Calculated properties

formula	system	method	remark	result
otherwise H-passivated (110) surface of Si	band of the wag of SiH2 bonded to two Si (one mode per cell) at the reacting site before the step Si2H5* → SiH* + SiH4(g) (at two bonded surface atoms (Si-Si2H5 and Si-H)), 1.3 nm² cell	DFT-PBEsol	not checked against measurements; rough, from few k-points	I_IR per cell (in-plane, x + y) 15 km/mol
α-cristobalite SiO2(101) with 4.9 single silanols per nm²	band of the symmetric Si-C stretch of CH3 bonded to Si (mixed with the Si-N stretch of N bonded to two C and Si; one mode per cell) at the reacting site after the step O-H* + SiMe2(NMe2)2 → O-SiMe2(NMe2)* + HNMe2, 1.6 nm² cell	DFT-PBEsol	not checked against measurements; the product may have lower forms; less sure, as it couples to atoms that were held	I_IR per cell (E ⊥ surface) 3.9 km/mol
β-Si3N4(0001) functionalized with NH2 at 6.0/nm² and NH at 6.0/nm²	band of the symmetric N-H stretch of weakly hydrogen-bonded NH2 bonded to Si (3 modes per cell) at the reacting site before the step N-H* + Hf(OMe)4 → N-Hf(OMe)3* + MeOH, 1.5 nm² cell	DFT-PBEsol	not checked against measurements; rough, from few k-points	I_IR per cell (in-plane, x + y) 710 km/mol
hydroxylated wurtzite ZnO(0001) (5.6 bridging OH/nm²)	band of the rock of CH3 bonded to Si (mixed with the antisymmetric Si-C stretch of CH3 bonded to Si; the 3rd highest in wavenumber of 3 such; 2 modes per cell) at the reacting site after the step O-H* + SiMe3(NMe2) → O-SiMe3* + HNMe2, 1.1 nm² cell	rev-vdW-DF2	not checked against measurements; the slab has an unscreened polarization field; the product may have lower forms	I_IR per cell (E ⊥ surface) 0.0 km/mol